DFT results

| compound | space group | theory | result |
|---|---|---|---|
| BaNbO2N | Pmc21 | PBE | average volume per atom 15 Å^3/atom |
| La2Th5O13 | R-3m | r2SCAN | formation enthalpy -4.1 eV/atom |
| orthorhombic LuReO2N2 | Cmcm | PBE | formation enthalpy -1.4 eV/atom |
| Ag2MgO4 | P-1 | r2SCAN | average volume per atom 13 Å^3/atom |
| hexagonal TiWC2 | P63/mmc | r2SCAN | net magnetization 0.0 μB per atom |
| MnZrF6 | Imma | r²SCAN+U | average volume per atom 22 Å^3/atom |
| monoclinic indium orthoniobate | - | DD-r²SCANH with spin-orbit coupling | energy by which the lowest direct gap exceeds the band gap with the DD-r2SCANH functional 0.11 eV |
| orthorhombic AcSI | Pnma | r2SCAN | net magnetization 0.0 μB per atom |
| monoclinic K2LiCoCl6 | C2/m | r²SCAN+rVV10 | formation enthalpy -1.7 eV/atom |
| Ca2GaTaO6 | P21/c | PBE | calculated band gap 4.2 eV |
| orthorhombic TbRhSn2 | Cmcm | PBE | volumetric mass density 9.32 g/cc; energy above the lowest-energy combination of other phases 6 meV/atom; D(E_F) 0.41 per eV per atom |
| Fe2OCl4 | C2/m | r²SCAN+U+rVV10 | volumetric mass density 2.29 g/cc; energy above the lowest-energy combination of other phases 113 meV/atom |
| orthorhombic Ag5Te2S | Fmmm | PBE | average volume per atom 24 Å^3/atom |
| trigonal chromic arsenite | P-31c | r²SCAN+U+rVV10 | formation enthalpy -1.9 eV/atom |
| cubic thallium monofluoride | P213 | PBE | net magnetization 0.0 μB per atom |
| UO3 | Cmcm | r²SCAN+rVV10 | net magnetization 0.0 μB per atom |